Calculated properties

HfPt<sub>6</sub>Y [Amm2, No. 38]
functional: r2SCAN
E<sub>f</sub>: -1.14 eV per atom

F<sub>6</sub>InMnV [P-31c, No. 163]
functional: PBEsol
E<sub>f</sub>: -2.35 eV per atom

Ag<sub>3</sub>Cu<sub>4</sub>Rh [P2/m, No. 10]
functional: PBEsol
E<sub>f</sub>: 0.16 eV per atom

CaCuMg<sub>5</sub>Zn [C2/m, No. 12]
functional: MACE-MPA-0 (machine-learned potential)
E<sub>f</sub>: -0.09 eV per atom

Sn7S6Te [R-3m]
functional: PBEsol
E<sub>f</sub>: -0.43 eV per atom

Te<sub>2</sub>W [P6<sub>3</sub>mc, No. 186]
functional: HSE06
remark: doubtful: it includes the strain energy of another functional's geometry
E<sub>f</sub>: 0.11 eV per atom
measured: Te2W (Pmn21): formation enthalpy = -38 kJ/mol (single crystal, 298.15 K, fluorine combustion calorimetry)

Au<sub>5</sub>In<sub>2</sub>Ni [Pmm2, No. 25]
functional: MACE-MPA-0 (machine-learned potential)
E<sub>f</sub>: -0.08 eV per atom

Cs<sub>3</sub>F<sub>6</sub>Rh [C2/m, No. 12]
functional: TM
remark: doubtful: it includes the strain energy of another functional's geometry
E<sub>f</sub>: -2.46 eV per atom

CdHg<sub>3</sub>Te<sub>4</sub> [Amm2, No. 38]
functional: r2SCAN
E<sub>f</sub>: -0.28 eV per atom

Li<sub>4</sub>S<sub>4</sub>Zr [I-42m, No. 121]
functional: OFR2
E<sub>f</sub>: -1.41 eV per atom

LuNb<sub>2</sub>ScSi<sub>2</sub> [Ima2, No. 46]
functional: r2SCAN+SOC
remark: doubtful: it includes the strain energy of another functional's geometry
E<sub>f</sub>: -0.69 eV per atom

MoPdTaTi [P4mm, No. 99]
functional: PET-OMat-S (machine-learned potential)
E<sub>f</sub>: -0.32 eV per atom

Hg<sub>3</sub>Mg<sub>3</sub>Se<sub>4</sub>Te<sub>2</sub> [P3m1, No. 156]
functional: WC
remark: doubtful: it includes the strain energy of another functional's geometry
E<sub>f</sub>: -0.60 eV per atom

In<sub>2</sub>Mg<sub>3</sub>Ru<sub>2</sub> [R-3m, No. 166]
functional: HSE06
E<sub>f</sub>: -0.17 eV per atom

CaCl<sub>6</sub>CsSb [P312, No. 149]
functional: r2SCAN
E<sub>f</sub>: -1.87 eV per atom

AuPt<sub>2</sub>Sr<sub>6</sub> [P-31m, No. 162]
functional: PBEsol
E<sub>f</sub>: -0.56 eV per atom

BaNbS3 [Pm-3m]
functional: HSE06
remark: doubtful: it includes the strain energy of another functional's geometry
E<sub>f</sub>: -1.59 eV per atom

SnGeS3 [P-31m]
functional: r2SCAN+rVV10
E<sub>f</sub>: -0.41 eV per atom

GeNi<sub>3</sub>S<sub>4</sub> [Pmm2, No. 25]
functional: N12
E<sub>f</sub>: -0.26 eV per atom

AgBaMnNaO<sub>8</sub>V<sub>2</sub> [P3m1, No. 156]
functional: r2SCAN
E<sub>f</sub>: -2.43 eV per atom

CO<sub>2</sub> [Pbcn, No. 60]
functional: RPA@r2SCAN
E<sub>f</sub>: -1.36 eV per atom

Ba<sub>2</sub>PdTe [R-3m, No. 166]
functional: RPA@r2SCAN
E<sub>f</sub>: -1.25 eV per atom

N<sub>5</sub>Zr<sub>4</sub> [C2/m, No. 12]
functional: N12
remark: doubtful: it includes the strain energy of another functional's geometry
E<sub>f</sub>: -1.48 eV per atom

VCuGa2 [P4/mmm]
functional: PET-OMat-S (machine-learned potential)
E<sub>f</sub>: -0.17 eV per atom